First-principles data

* monoclinic HfO2 in P21/c, interstitial C, charge +1, spin 1/2, about C1 symmetry, nucleus: O with 1 C at 1.42 Å and 3 Hf at 2.17 to 2.38 Å, 1.42 Å from the atom with the most spin: PBEsol on HSE06 geometries ¹⁷O isotropic hyperfine coupling constant -11.5 MHz, ¹⁷O anisotropic HFCC A_aniso (A∥ = A_iso + 2A_aniso) -15.1 MHz, ¹⁷O quadrupolar coupling constant C_Q -6.50 MHz, atomic spin population (Voronoi partitioning) 0.096 electrons